First-principles data

Within ωB97X-D3(BJ), gaseous SiHF3 (name: trifluorosilane) is found to have a zero-point energy of 0.491 eV, a lowest harmonic wavenumber of 299 cm-1 and a highest harmonic wavenumber of 2382 cm-1.
gaseous MoCl4(OEt)⁻ (triplet, anion of: tetrachloro(ethoxo)molybdenum) was studied in ωB97X-D3(BJ), where its zero-point energy equals 2.070 eV.